| Formula | System | Method | Remark | Result |
|---|---|---|---|---|
| bare TiN(100) | reaction [CH3S]* + Mo(CO)6 → [CH3S]Mo(CO)5* + CO at a full inhibitor layer of methanethiol (bound by MeSH → CH3S* + ½ H2; 6.2 per nm²), less one molecule per cell,, 1.78 nm² cell, gas at 10 Pa | transition-state theory on rev-vdW-DF2//r2SCAN+rVV10 | not checked against measurements; with estimated vibrations | Arrhenius activation energy Ea with the adsorbed state as initial state, T = 250 °C 1.53 eV; base-10 logarithm of the unimolecular rate constant from the adsorbed state in s⁻¹ at 250 °C -4.2; log10 of the backward rate constant (s⁻¹) at 250 °C 8.5; log10 of the reactive sticking coefficient at 250 °C -18.7 |
| bare Ru(0001) | reaction [C4H12O3Si]* + Ru(tmm)(CO)3 → [C4H12O3Si]Ru(tmm)(CO)2* + CO (Ru(tmm)(CO)3 = tricarbonyl(trimethylenemethane)ruthenium) at a full inhibitor layer of butyltrihydroxysilane (bound by Si(nBu)(OH)3 → SiC4H11O3* + ½ H2; 5.1 per nm²), 1.57 nm² cell, gas at 10 Pa | transition-state theory on rev-vdW-DF2//r2SCAN+rVV10 | not checked against measurements; from a constrained structure, not a true saddle; with estimated vibrations | base-10 logarithm of the unimolecular rate constant from the adsorbed state in s⁻¹ at 250 °C -34.5 |
| amorphous WO3 with 4.1 OH/nm² (native-oxide model for W) after O-H* + MoOF4 → O-MoOF3* + HF | H2 adsorbed, 1.46 nm² supercell, gas pressure 10 Pa | transition-state theory on rev-vdW-DF2//r2SCAN+rVV10 | not checked against measurements; one patch of a glass that a learned potential made; the precursor's own reaction is doubtful | log10 of the equilibrium fractional coverage by the intact molecule at 250 °C, ignoring reactions -6.5 |
| clean Cu(111) | bis(cyclopentadienyl)dimethylhafnium adsorbed on a full inhibitor layer of acetylacetone (enol) (bound by Hacac → C5H7O2* + ½ H2; 2.7 per nm²), less one molecule per cell,, slab cell with a surface area of 1.48 nm² | r2SCAN+rVV10 | - | shortest distance from the molecule's C to the surface's Cu 2.91 angstrom; vertical distance of the precursor's Hf above the undisturbed layer's highest heavy atom 1.5 angstrom; net charge of the adsorbed molecule by Bader charge analysis -0.01 e |
| amorphous HfO2 with 6.7 F per nm² | reaction [C4H9S]* + Ru(tmm)(CO)3 → [C4H9S]Ru(tmm)(CO)2* + CO (Ru(tmm)(CO)3 = tricarbonyl(trimethylenemethane)ruthenium) at a full inhibitor layer of butanethiol (bound by BuSH + F* → C4H9S* + HF; 4.2 per nm²), less one molecule per cell,, 1.19 nm² cell, gas at 10 Pa | transition-state theory on ωB97M-V//r2SCAN+rVV10 | not checked against measurements; an unconfirmed saddle; one patch of a glass that a learned potential made; the separated products may be too high; the slab has a lower form; with estimated vibrations | log10(net TOF / s⁻¹) at 150 °C, without competing reactions -14.2; log10(net TOF / s⁻¹) at 250 °C, without competing reactions -11.7; log10(net TOF / s⁻¹) at 350 °C, without competing reactions -9.9 |
| bare TaN(100) (cubic, distorted) | reaction MoCl5 → MoCl4* + Cl* at a full inhibitor layer of bis(dimethylamino)dimethylsilane (bound by SiMe2(NMe2)2 → SiC4H12N* + C2H6N*; 1.3 per nm²), slab cell with a surface area of 1.54 nm² | r2SCAN+rVV10 | its electronic state is in doubt; the ideal slab's distortion is peculiar to this cell | TS bond length of the reacting Mo–Cl pair 3.50 angstrom; TS bond length of the reacting Mo–Ta pair 3.20 angstrom; TS bond length of the reacting Cl–Ta pair 2.57 angstrom |
| dried amorphous SiO2 surface exposing strained Si sites (free OH density 1.4 nm⁻²) | tetrakis(dimethylamido)hafnium adsorbed on a full inhibitor layer of aniline (bound by aniline → C6H6N* + H*; 1.4 per nm²), slab cell with a surface area of 1.45 nm² | transition-state theory on ωB97M-V//r2SCAN+rVV10 | not checked against measurements; one patch of a glass that a learned potential made; the slab has a lower form; with estimated vibrations | molecular desorption activation energy from the local Arrhenius slope at 250 °C 1.98 eV; log10 of the first-order rate constant for molecular desorption in s⁻¹ at 150 °C -1.3; log10 of the first-order rate constant for molecular desorption in s⁻¹ at 250 °C 3.2; log10 of the first-order rate constant for molecular desorption in s⁻¹ at 350 °C 6.3 |
| (2×1) oxygen-covered W(110) surface (½ ML in threefold sites) | bis(ethylcyclopentadienyl)ruthenium adsorbed, slab cell with a surface area of 1.13 nm² | rev-vdW-DF2//r2SCAN+rVV10 | not checked against measurements | molecular E_ads, negative for exothermic adsorption -0.85 eV |
| amorphous InGaZnO4 with 6.9 OH/nm² | tricarbonyl(2,3-dimethylbutadiene)ruthenium adsorbed, slab cell with a surface area of 1.16 nm² | optB88-vdW//r2SCAN+rVV10 | not checked against measurements; one patch of a glass that a learned potential made; the slab has a lower form | molecular E_ads, negative for exothermic adsorption -1.02 eV |
| a-Al2O3, 7.2 OH·nm⁻², with O-Ru(C5H5)* from ruthenocene (O-H* + RuCp2 → O-Ru(C5H5)* + CpH) | reaction Ru(C5H5)* + H2 → RuH(C5H5)* + H* (with that H on an atom that held the fragment), 1.11 nm² supercell, gas pressure 10 Pa | transition-state theory on ωB97M-V//r2SCAN+rVV10 | not checked against measurements; a bond of the adsorbed molecule is much longer than in the gas; one patch of a glass that a learned potential made; the slab has a lower form | Arrhenius activation energy Ea with the adsorbed state as initial state, T = 250 °C 1.06 eV; base-10 logarithm of the unimolecular rate constant from the adsorbed state in s⁻¹ at 250 °C 3.0; log₁₀ of the forward reaction rate per surface site (s⁻¹) at 250 °C, back reaction ignored -6.5 |
| a-Si3N4 slab terminated by NH2 (4.3 nm⁻²) and NH (4.3 nm⁻²) | reaction CCTBA → Co2(CO)5(C6H10)* + CO (CCTBA = dicobalt hexacarbonyl tert-butylacetylene), slab cell with a surface area of 1.16 nm² | HSE06-D3(BJ)//r2SCAN+rVV10 | not checked against measurements; its edge-sharing tetrahedra may be unusually reactive; one patch of a glass that a learned potential made; the reference surface relaxed to a lower form; the slab has a lower form | reaction energy from the separated reactants to the adsorbed products -0.33 eV; E(separated products) − E(separated reactants) -0.06 eV; byproduct desorption energy, E_des 0.27 eV |
| hydroxylated monoclinic ZrO2(-111) with 4.5 bridging OH nm⁻² | reaction O-H* + MoO2Cl2 → O-MoO2Cl* + HCl at a full inhibitor layer of (dimethylamino)trimethylsilane (bound by SiMe3(NMe2) + H* → SiC3H9* + C2H7N; 3.0 per nm²), 1.33 nm² supercell, gas pressure 10 Pa | transition-state theory on rev-vdW-DF2//r2SCAN+rVV10 | not checked against measurements; from a constrained structure, not a true saddle; the top may be a constrained point on the way into the layer; with estimated vibrations | log10(net TOF / s⁻¹) at 250 °C, without competing reactions -12.8; log10(net TOF / s⁻¹) at 400 °C, without competing reactions -10.3; log10(net TOF / s⁻¹) at 550 °C, without competing reactions -8.7 |
| clean Co(0001) | reaction [C4H7O]* + Ru(tmm)(CO)3 → [C4H7O]Ru(tmm)(CO)2* + CO (Ru(tmm)(CO)3 = tricarbonyl(trimethylenemethane)ruthenium) at a full inhibitor layer of butanal (bound by butanal → C4H7O* + ½ H2; 6.1 per nm²), 1.47 nm² supercell, gas pressure 10 Pa | transition-state theory on rev-vdW-DF2//r2SCAN+rVV10 | not checked against measurements; from a constrained structure, not a true saddle; with estimated vibrations | base-10 logarithm of the unimolecular rate constant from the adsorbed state in s⁻¹ at 250 °C -48.8 |
| hydroxylated wz-ZnO(0001) slab with a bridging OH surface density of 5.6 nm⁻² | reaction Ru(dmbd)(CO)3 → RuC9H10O3* (in which the surface's O-H bond parts; Ru(dmbd)(CO)3 = tricarbonyl(2,3-dimethylbutadiene)ruthenium), slab cell with a surface area of 1.08 nm² | r2SCAN+rVV10 | this method missed its lab check on barriers; a lower, reacted state exists; the polar slab has an unscreened field | activation energy Ea referenced to the adsorbed state 0.55 eV |
| clean Mo(110) | reaction C2H5O* → C2H4 + OH* at a full inhibitor layer of ethanol (bound by EtOH → C2H5O* + ½ H2; 5.9 per nm²), slab cell with a surface area of 1.54 nm² | optB88-vdW//r2SCAN+rVV10 | r2SCAN+rVV10 missed its lab check on layers' densities and losses; the reference surface relaxed to a lower form | activation energy (E_act) 1.07 eV; highest energy barrier from a minimum lying on the path itself 1.72 eV; ΔE_rxn (adsorbed products) 0.70 eV; energy of reaction to the separated products 1.22 eV; byproduct desorption energy, E_des 0.52 eV |
| amorphous MoO3 surface bearing 4.1 OH groups per square nanometer, a model of the native oxide on Mo metal | reaction O-H* + Ru(tmm)(CO)3 → O-Ru(CO)3(tmm·H)* (Ru(tmm)(CO)3 = tricarbonyl(trimethylenemethane)ruthenium) at a full inhibitor layer of bis(dimethylamino)dimethylsilane (bound by SiMe2(NMe2)2 + H* → SiC4H12N* + C2H7N; 2.0 per nm²), less one molecule per cell,, slab cell with a surface area of 1.46 nm² | HSE06-D3(BJ)//r2SCAN+rVV10 | not checked against measurements; an unconfirmed saddle; one patch of a glass that a learned potential made | ETS − E(separated reactants) 0.45 eV; activation energy Ea referenced to the adsorbed state 1.42 eV; transition-state destabilization by the inhibitor (positive if raised), inhibited minus uninhibited surface at their respective best sites 0.46 eV |
| Si0.5Ge0.5(100) surface in which each Si–Ge dimer has OH on Si and H on Ge, with the OH alternating between the two sides of the row | reaction Ge-H* + MoCl5 → Ge-MoCl4* + HCl, slab cell with a surface area of 1.22 nm² | HSE06-D3(BJ)//r2SCAN+rVV10 | r2SCAN+rVV10 missed its lab check on barriers; a higher saddle may lie on the way; an unconfirmed saddle; its electronic state is in doubt; one random arrangement of the alloy | activation energy Ea referenced to the adsorbed state 0.77 eV |
| AlN(0001), with NH2 on three in four of the top Al atoms and NH3 on the rest, carrying the product of RuCpEt(CO)2 → Ru(C5H5)Et(CO)* + CO | reaction Ru(C5H5)Et(CO)* + H2 → RuHEt(CO)* + CpH, 1.00 nm² supercell, gas pressure 10 Pa | transition-state theory on optB88-vdW//r2SCAN+rVV10 | not checked against measurements; the polar slab has an unscreened field; the precursor's own reaction is doubtful; with estimated vibrations | base-10 logarithm of the unimolecular rate constant from the adsorbed state in s⁻¹ at 250 °C 1.5 |
| bare β-Mo2N(001) | reaction Hf(NMe2)4 → Hf(NMe2)3* + NMe2* (Hf(NMe2)4 = tetrakis(dimethylamido)hafnium), 1.44 nm² supercell, gas pressure 10 Pa | transition-state theory on rev-vdW-DF2//r2SCAN+rVV10 | this method missed its lab check on sticking probabilities; its electronic state is in doubt; r2SCAN+rVV10's magnetism here may be an artefact; the product can fall back, so it assumes a further step that takes 1 s; the saddle may be that of another motion; the slab has a lower form; with estimated vibrations | log10(net TOF / s⁻¹) at 150 °C, without competing reactions -4.4; log10(net TOF / s⁻¹) at 250 °C, without competing reactions -3.6; log10(net TOF / s⁻¹) at 350 °C, without competing reactions -3.1; log10(net TOF / s⁻¹) at 450 °C, without competing reactions -2.7 |
| Co native oxide surface model: wurtzite CoO(0001), 5.7 OH/nm², all bridging | inhibitor layer of bis(dimethylamino)dimethylsilane (bound by SiMe2(NMe2)2 + H* → SiC4H12N* + C2H7N), slab cell with a surface area of 1.40 nm² | HSE06-D3(BJ)//r2SCAN+rVV10 | r2SCAN+rVV10 missed its lab check on layers' densities and losses; this form may be reached only by further steps | reaction energy per added molecule from 0 to 0.7 per nm² -1.22 eV |
| clean Rh(111) | reaction MoCl5 → MoCl4* + Cl* at a full inhibitor layer of butanethiol (bound by BuSH → C4H9S* + ½ H2; 7.0 per nm²), 0.99 nm² supercell, gas pressure 10 Pa | transition-state theory on rev-vdW-DF2//r2SCAN+rVV10 | not checked against measurements; a structure isn't fully relaxed; a surface atom is drawn up, over an unknown barrier; from a constrained structure, not a true saddle; its electronic state is in doubt; r2SCAN+rVV10's magnetism here may be an artefact; the adsorbed precursor is ionized, so this holds only at about one per cell; with estimated vibrations | base-10 logarithm of the unimolecular rate constant from the adsorbed state in s⁻¹ at 400 °C -25.0 |
| disordered RuO2 layer on Ru(0001), with 3.8 OH per nm² (a model of ruthenium's native oxide) | full inhibitor layer of butylphosphonic acid (bound by BuPO3H2 + OH* → PC4H10O3* + H2O), 1.57 nm² cell, 3.8 molecules per nm² | optB88-vdW//r2SCAN+rVV10 | r2SCAN+rVV10 missed its lab check on layers' densities and losses; its electronic state is in doubt; one patch of a glass that a learned potential made; sensitive to the site | average reaction energy per molecule -1.23 eV |
| rutile SnO2(110) with 4.7 nm⁻² terminal OH and 4.7 nm⁻² bridging OH | reaction O-H* + MoCl5 → O-MoCl4* + HCl at a full inhibitor layer of (dimethylamino)trimethylsilane (bound by SiMe3(NMe2) + H* → SiC3H9* + C2H7N; 2.3 per nm²), slab cell with a surface area of 1.29 nm² | HSE06-D3(BJ)//r2SCAN+rVV10 | not checked against measurements; a higher saddle may lie on the way; from a constrained structure, not a true saddle; sensitive to the slab's thickness | ETS − E(separated reactants) 1.34 eV; activation energy Ea referenced to the adsorbed state 1.86 eV; transition-state destabilization by the inhibitor (positive if raised), inhibited minus uninhibited surface at their respective best sites 2.87 eV |
| bare Ir(111) | bis(ethylcyclopentadienyl)ruthenium adsorbed on a full inhibitor layer of (dimethylamino)trimethylsilane (bound by SiMe3(NMe2) → SiC5H14N* + ½ H2; 1.9 per nm²), less one molecule per cell,, 1.59 nm² cell | transition-state theory on optB88-vdW//r2SCAN+rVV10 | not checked against measurements; with estimated vibrations | molecular desorption activation energy from the local Arrhenius slope at 250 °C 1.33 eV; log10 of the first-order rate constant for molecular desorption in s⁻¹ at 150 °C 2.4; log10 of the first-order rate constant for molecular desorption in s⁻¹ at 250 °C 5.5; log10 of the first-order rate constant for molecular desorption in s⁻¹ at 350 °C 7.5 |
| hydroxylated hexagonal La2O3(0001), with 10.0 OH per nm² | reaction MoF6 → MoF5* + F*, 1.20 nm² cell, gas at 10 Pa | transition-state theory on optB88-vdW//r2SCAN+rVV10 | r2SCAN+rVV10 missed its lab check on sticking probabilities; includes a surface proton's move; other bonds change too; the product can fall back, so it assumes a further step that takes 1 s; the slab has a lower form; the surface has many forms, and lower ones may exist | log10(net TOF / s⁻¹) at 150 °C, without competing reactions 2.0; log10(net TOF / s⁻¹) at 250 °C, without competing reactions 2.2; log10(net TOF / s⁻¹) at 350 °C, without competing reactions 2.4; log10(net TOF / s⁻¹) at 450 °C, without competing reactions 2.6 |